First-principles data

| formula | symmetry | system | functional | remark | result |
|---|---|---|---|---|---|
| low-density a-SiO2 | - | one CO2 molecule, bottleneck geometry for a single cell: centre to nearest atom of the empty glass 2.83 Å, ring composition 9 Si and 9 O, shortest guest–glass separation C···O 2.89 Å | rev-vdW-DF2 on r²SCAN+rVV10 geometries | not checked against measurements; the glass is a bond-switching model | barrier to permeation (highest point of the easiest path through the glass, relative to the free gas) -0.14 eV; barrier to diffusion (highest point of the easiest path through the glass, relative to the lowest site) 0.22 eV |
| glassy InGaZnO4 | - | Ga atom (neighbours O at 1.85, 1.85 and 1.86 Å; H at 1.63 Å; nearest metal Zn at 3.17 Å; 1.63 Å from the defect) at an O vacancy holding one H (charge +1; as H on metal; the missing O was bonded to 2 Ga and 1 Zn; nearest metals Ga at 1.8 Å, Zn at 2.0 Å, Ga at 2.8 Å, Zn at 3.2 Å and In at 3.3 Å) | LAK ΔSCF on r²SCAN geometries | not checked against measurements; a learned potential made the glass; without the cell's charged background, about 0.2 eV higher per unit of positive charge | core-level Ga 2p binding-energy shift (relative to its element's mean in the defect-free film) 0.41 eV |
| amorphous In-Ga-Zn oxide (In:Ga:Zn = 3:1:2) | - | O atom (neighbours Ga at 1.83 Å (which has 5 O), In at 2.08 Å (5 O), In at 2.11 Å (6 O)), defect-free, quenched sample 2, 1 eV broadening, energy scale calibrated to ZnO's measured peak | r²SCAN with a full core hole | not checked against measurements; a learned potential made the glass | peak cross-section of the O K-edge absorption (1st of 4 peaks) 1.17 Mb; peak cross-section of the O K-edge absorption (2nd of 4 peaks) 0.76 Mb; peak cross-section of the O K-edge absorption (3rd of 4 peaks) 0.64 Mb; peak cross-section of the O K-edge absorption (4th of 4 peaks) 0.46 Mb |
| cyclo[CH(O)CHCHCHCH]* on Ru(0001) | - | - | optB88-vdW//rev-vdW-DF2 | the same calculation in rev-vdW-DF2 missed its lab check | formation energy (against H2O(g), CH4(g) and H2(g)) 4.48 eV |
| pristine Cu(111) | - | reaction HfCp(NMe2)3 → Hf(C5H5)(NMe2)2* + NMe2* (HfCp(NMe2)3 = (cyclopentadienyl)tris(dimethylamido)hafnium) at a full inhibitor layer of methanesulfonic acid (bound by MeSO3H → CH3SO3* + ½ H2; 5.4 per nm²), 1.48 nm² surface unit cell, gas-phase pressure of 10 Pa | transition-state theory on rev-vdW-DF2//r²SCAN+rVV10 | not checked against measurements; a lower path may exist; a surface atom is drawn up, over an unknown barrier; an inhibitor lifts off the surface, over an unknown barrier; an unconfirmed saddle; includes a rearrangement of the surface; the inhibitors move aside, over an unknown barrier; the reference layer relaxed to a lower form; with estimated vibrations | log10 of the rate constant of the reaction from the adsorbed state in s⁻¹ (250 °C) -4.7 |
| Sc3OsC4 | Immm | r2SCAN structure, axes a < b < c | HSE06 + Boltzmann transport with a constant relaxation time | the same calculation in r2SCAN missed its lab check on Hall coefficients for a constant mean free path; the mean Hall coefficient's sign depends on the scattering that is assumed; so anisotropic that a polycrystal's value can lie far from the mean | ordinary weak-field Hall coefficient at 295 K (negative if electron-like) (field along a) -3.63 ×10⁻¹⁰ m³/C; ordinary weak-field Hall coefficient at 295 K (negative if electron-like) (field along b) 5.87 ×10⁻¹⁰ m³/C; ordinary weak-field Hall coefficient at 295 K (negative if electron-like) (field along c) -1.45 ×10⁻¹⁰ m³/C; ordinary weak-field Hall coefficient at 295 K (negative if electron-like) (averaged over directions) 0.263 ×10⁻¹⁰ m³/C |
| elementary step Ni(CO)4* → Ni(CO)3* + CO* on the Ni/Si termination of NiSi(111) in the presence of 2.6 preadsorbed Si atoms/nm² | - | surface cell area 1.16 nm² | optB88-vdW//rev-vdW-DF2 | the same calculation in rev-vdW-DF2 missed its lab check on clean surfaces' barriers; only an estimate, as no saddle converged; it binds differently on the clean surface; the clean surface's value is doubtful | energy of the transition state less that on the clean surface, both relative to the gas 1.06 eV |
| OH-terminated amorphous Al2O3 (7.2 OH nm⁻²) | - | reaction O-H* + HfCl4 → O-HfCl3* + HCl at a full inhibitor layer of bis(dimethylamino)dimethylsilane (bound by SiMe2(NMe2)2 + H* → SiC4H12N* + C2H7N; 1.8 per nm²), less one molecule per cell,, 1.11 nm² surface unit cell, gas-phase pressure of 10 Pa | transition-state theory on optB88-vdW//r²SCAN+rVV10 | not checked against measurements; one patch of a glass that a learned potential made; the slab has a lower form; with estimated vibrations | Arrhenius activation energy of the reaction from the adsorbed state (250 °C) 0.94 eV; log10 of the rate constant of the reaction from the adsorbed state in s⁻¹ (250 °C) 4.1; log10 of the reverse rate constant in s⁻¹ (250 °C) 11.8; Arrhenius activation energy of desorption of the gaseous product (250 °C) 0.19 eV; log10 of the rate constant of desorption of the gaseous product in s⁻¹ (250 °C) 12.7; log10 of the reaction probability per collision (250 °C) 0.0 |
| β-phase Si3N4 (0001) surface with areal densities of 6.0 NH2/nm² and 6.0 NH/nm² | - | band of the rock of CH3 bonded to C (mixed with the C-C stretch of CH2 bonded to C and Si; C-C stretch of CH3 bonded to C; the lower in wavenumber of 2 such; one mode per cell) at the reacting site after the step N-H* + Si(nPr)Cl3 → N-Si(nPr)Cl2* + HCl, cell area 1.5 nm² | DFT-PBEsol | not checked against measurements; the product may have lower forms; rough, from few k-points | infrared intensity (per cell, summed over both in-plane directions) 0.8 km/mol |
| Si | - | Te(Si)-V(Si) complex, net magnetization 1 μB (q = -1), 0 μB (q = -2) | DD-r²SCAN | it has rearranged away from the named sites | transition level above valence band (-1/-2) 1.03 eV; transition level below conduction band (-1/-2) 0.11 eV |
| OH-terminated amorphous Ta2O5 (4.7 OH nm⁻²) | - | dichlorobis(cyclopentadienyl)hafnium adsorbed, 1.27 nm² surface unit cell, gas-phase pressure of 10 Pa | transition-state theory on r²SCAN+rVV10 | not checked against measurements; one patch of a glass that a learned potential made; the slab has a lower form | log10 of the equilibrium fractional coverage by the intact molecule, ignoring reactions (250 °C) -1.1 |
| one added water molecule (whole or as two hydroxyls) in amorphous In-Ga-Zn oxide (In:Ga:Zn = 1:4:1) | - | at a site beside a void where it rests at charge 0 as two hydroxyls, with O bonded to In at 2.10 Å, In at 2.20 Å, and O bonded to Zn at 1.97 Å, In at 2.16 Å, Fermi level at the conduction band minimum, against water vapour | HSE06 (relaxed in HSE06) | a learned potential made the glass; not checked against measurements, and a related check on crystals missed; without dispersion; one site in one model | formation energy (charge 0) -0.96 eV |
| In2O3 (bixbyite), (111) surface, no adsorbates | - | reaction InCl3* + PMe3(g) → InCl3(PMe3)* at a top In atom (originally bonded to 5 O), 1.78 nm² surface cell | r²SCAN+rVV10 | not checked against measurements; a state may be metastable; the last uptake includes an O atom's return to its site | reaction energy of the ligand's uptake -0.95 eV |
| hexagonal BN | - | La(B) | DD-RSH-CAM | this charge state isn't settled | distance from the La atom to its nearest neighbour, N (charge +2) 2.26 Å; displacement of the La atom from the lattice site (charge +2) 1.38 Å; distance from the La atom to its nearest neighbour, N (charge +1) 2.21 Å; displacement of the La atom from the lattice site (charge +1) 1.22 Å; distance from the La atom to its nearest neighbour, N (charge 0) 2.19 Å; displacement of the La atom from the lattice site (charge 0) 1.07 Å |
| substrate-free HfO2 film 6 cation layers thick, cut parallel to the (001) plane of the monoclinic P21/c crystal | - | H2O coverage of 2 per 26 Å² on each side | HSE06 on r²SCAN+rVV10 geometries | not checked against measurements | energy relative to the bulk monoclinic (P21/c) phase and free H2O at 0 K 8.8 meV per cation |
| gaseous Hf(MeCp)(NMe2) | - | name: (dimethylamido)(methylcyclopentadienyl)hafnium | ωB97X-D3(BJ) | a ground state's spin is unsure | zero-point energy 5.268 eV |
| a-SiO2-coated a-InGaZnO4 | - | In atom (bonded to 5 O at 2.00 to 2.34 Å; 3.4 Å from the defect's centre; 0.6 Å into the amorphous SiO2 from the interface) at an O vacancy (charge +2; 1.3 Å into the amorphous InGaZnO4 from the interface) in a stack | PBEsol ΔSCF on HSE06 geometries | atoms' shifts narrowly missed their lab check; one small model of the interface; includes a wider rearrangement of the stack; atoms move off their sites; includes this model's interface dipole | final-state (screening) part of the In 3d shift (relative to the mean line inside the amorphous InGaZnO4 without the defect) 0.24 eV |
| the reaction Mo(CH2CHCH2)3(CH2CHCH)* → Mo(CH2CHCH2)3* + CH2CHCH* on Mo(110) | - | - | RPBE//rev-vdW-DF2 | the barrier may be far too high, as the path may not begin at the reactant's lowest pose; only an estimate, as no saddle converged | activation barrier from the adsorbed reactant 1.12 eV |
| the gas-phase dissociative ionization e⁻ + PCl2(SH) → PCl2 + SH⁺ + 2 e⁻ | - | - | r²SCAN-D4//ωB97X-D3(BJ) | not checked against measurements | thermochemical threshold energy at 0 K 12.91 eV |
| P-doped amorphous SiO2 (PSG) with eight Si atoms for every P atom (simulation cell Si32P4O74) | - | reaction P=O + HF → P(F)-OH of one molecule with one P=O bond, minimum from a search over such bonds | rev-vdW-DF2 on r²SCAN+rVV10 geometries | barely checked against measurements; the glass is a bond-switching model; probably about 0.2 eV too low, to judge by coupled cluster on molecules | transition-state energy (relative to the free gas and the empty glass) 0.01 eV |
| bare monoclinic ZrO2(-111) | - | ordered monolayer of the carboxylic acid C13H26O2 (R-COOH → RCOO* + H*, R = dodecyl, H* on a surface anion), 4.51 molecules per nm², 2 per cell | optB88-vdW on rev-vdW-DF2 geometries | this kind of calculation missed its lab check; such changes were mostly too negative | change in work function on coating (the step in the vacuum level, with no band bending) -1.29 eV |
| glassy Ga2O3 | - | Ga atom (bonded to 4 O; 2.70 Å from the defect) at interstitial H (charge -1; as a hydroxyl; nearest metals Ga at 2.4 Å, Ga at 2.7 Å, Ga at 2.8 Å, Ga at 2.9 Å and Ga at 3.1 Å) | DFT-r2SCAN | such values missed their lab check; a learned potential made the glass; metals trap two of the electrons, and in HSE06 such forms are almost never as stable as charge +1; the sign means little, as η is near 1 | quadrupole coupling C_Q of ⁷¹Ga -29.0 MHz; field-gradient asymmetry η 0.97 |
| rutile SnO2 | P42/mnm | Er on Sn's site | r²SCAN with HSE06 band edges + a polaron self-interaction correction | the host's gap may be too narrow; this method missed its lab check; 4f levels left out | transition level above valence band (0/-1) 0.86 eV; transition level below conduction band (0/-1) 1.99 eV |